First-principles data

| compound | case | method | remark | result |
|---|---|---|---|---|
| amorphous Al2O3 surface with OH at an areal density of 7.2 nm⁻² | surface Al atom (bonded to 5 O, and to N of the adsorbate; 1.9 Å below the adsorbate-free surface's top heavy atom) beside intact adsorbed tBuNH2, coverage 0.90 per nm² | HSE06 ΔSCF on r²SCAN+rVV10 geometries | one small patch, and a learned potential made the glass; the surface is metastable, as it has a lower form; its calibration, in a metal, may not carry over | Al 2p3/2 core ionization energy (relative to the vacuum level of the surface with no adsorbate, calibrated using one experimental peak) 79.81 eV |
| bare RuAl(110) surface | surface Al atom (bonded to 6 Ru and 3 Al, and to Ti of the adsorbate; 0.1 Å below the adsorbate-free surface's top heavy atom; one of 2 alike) beside reacted TiBr4 (split into Br3Ti (on Al and Ru) and Br (on Ru)), coverage 1.00 per nm² | PBEsol ΔSCF on r²SCAN+rVV10 geometries | its lab check passed, but had no case like this; its calibration, in a metal, may not carry over; other products may be lower | Al 2p3/2 core-level binding energy relative to EF (calibrated against one experimental peak) 71.96 eV |
| bare NiAl(110) surface | surface Al atom (bonded to 6 Ni and 2 Al, and to F of the adsorbate; 0.1 Å above the adsorbate-free surface's top heavy atom) beside reacted CF2 (split into CF (on Al and Ni) and F (on Al)), coverage 1.08 per nm² | PBEsol ΔSCF on r²SCAN+rVV10 geometries | its lab check passed, but had no case like this; its calibration, in a metal, may not carry over; other products may be lower | Al 2p3/2 core-level binding energy relative to EF (calibrated against one experimental peak) 72.93 eV |